Computed values

K₂CuVSe₄ (space group Fddd) / HSE06 hybrid DFT / calculated direct gap E_g^dir: 2.10 eV